DFT results

Calculations on HCOOH adsorbed on methylated amorphous SiO2 with 2.8 × 10¹⁴ Si-CH3/cm² and 1.4 × 10¹⁴ OH/cm² (SiOCH model) (supercell area of 1.45 nm²) with rev-vdW-DF2//r²SCAN+rVV10 (remark: not checked against measurements; one patch of a glass that a learned potential made; the slab may have a lower form) yield a non-dissociative adsorption energy (negative if bound) of -0.73 eV.